Computed values

A neutral N vacancy (site 3 of 4) in Zr7TaC4N4 (Pm) (32-atom cell) was studied in r²SCAN, where its average outward displacement of the defect's nearest neighbors equals 0.080 angstrom and its max. displacement of host atoms equals 0.148 angstrom. Within r²SCAN, the V(Zr)^0 defect in ZrGaAl2 (P4/mmm, no. 123) (32 atoms per supercell) is found to have an average outward displacement of the defect's nearest neighbors of -0.102 angstrom and a max. displacement of host atoms of 0.107 angstrom. Within PBEsol, the V(In)^0 defect (site 2 of 3) in In3GaP4 (I212121, no. 24) (32 atoms per supercell) is found to have an average outward displacement of the defect's nearest neighbors of -0.239 angstrom and a max. displacement of host atoms of 0.286 angstrom. Within r²SCAN, the Sr(Pt)^0 defect in Sr2CoPtN (P4/mmm, no. 123) (30 atoms per supercell) is found to have an average outward displacement of the defect's nearest neighbors of 0.085 angstrom and a max. displacement of host atoms of 0.337 angstrom. The Te(Se)^0 defect (site 1 of 3) in CdZn6Se3Te4 (R3m, no. 160) (42 atoms per supercell) was studied in HSE06, where its average outward displacement of the defect's nearest neighbors equals 0.130 angstrom and its max. displacement of host atoms equals 0.133 angstrom. Within r²SCAN, the V(La)^0 defect in rhombohedral perovskite LaCoO3 (40 atoms per supercell) is found to have an average outward displacement of the defect's nearest neighbors of 0.141 angstrom and a max. displacement of host atoms of 0.218 angstrom. The V(Ni)^0 defect (site 3 of 3) in PtNi5Al6 (Pmmm, no. 47) (24 atoms per supercell) was studied in r²SCAN, where its average outward displacement of the defect's nearest neighbors equals -0.053 angstrom and its max. displacement of host atoms equals 0.078 angstrom. A neutral Hf vacancy in CrTiHfN3 (P3m1) (24-atom cell) was studied in r²SCAN (remark: not the ground state), where its average outward displacement of the defect's nearest neighbors equals 0.074 angstrom and its max. displacement of host atoms equals 0.123 angstrom. The V(Co)^0 defect (site 1 of 2) in Fe5Co3 (P4/mmm, no. 123) (32 atoms per supercell) was studied in r²SCAN, where its average outward displacement of the defect's nearest neighbors equals -0.073 angstrom and its max. displacement of host atoms equals 0.073 angstrom. Within r²SCAN, a neutral Zn vacancy (next to 4 Zn and 4 Zr) in ZrAuZn2 (F-43m) (32-atom cell) is found to have an average outward displacement of the defect's nearest neighbors of -0.076 angstrom and a max. displacement of host atoms of 0.154 angstrom. Within PBEsol, the V(Pd)^0 defect (site 2 of 5) in MnPd12Sb3 (P4/mmm, no. 123) (32 atoms per supercell) is found to have an average outward displacement of the defect's nearest neighbors of -0.038 angstrom and a max. displacement of host atoms of 0.070 angstrom. The V(K)^0 defect (site 1 of 2) in RbK2LaI6 (R3, no. 146) (30 atoms per supercell) was studied in r²SCAN, where its average outward displacement of the defect's nearest neighbors equals -0.025 angstrom and its max. displacement of host atoms equals 2.443 angstrom. Within r²SCAN, the Au(Zn)^0 defect (8-fold site) in La2Au3Zn6 (P31m, no. 157) (33 atoms per supercell) is found to have an average outward displacement of the defect's nearest neighbors of 0.055 angstrom and a max. displacement of host atoms of 0.174 angstrom. The V(Zn)^0 defect in CsAuZnSe2 (C2/m, no. 12) (30 atoms per supercell) was studied in r²SCAN, where its average outward displacement of the defect's nearest neighbors equals 0.086 angstrom and its max. displacement of host atoms equals 0.147 angstrom. Within r²SCAN, the Au(Rh)^0 defect in RhAu2Bi4 (C2/m, no. 12) (28 atoms per supercell) is found to have an average outward displacement of the defect's nearest neighbors of 0.124 angstrom and a max. displacement of host atoms of 0.317 angstrom. Within r²SCAN, the Te(Sn)^0 defect (next to 5 S and 1 Te) in Sn2Pt2S7Te (Cm, no. 8) (24 atoms per supercell) is found to have an average outward displacement of the defect's nearest neighbors of 0.083 angstrom and a max. displacement of host atoms of 0.165 angstrom.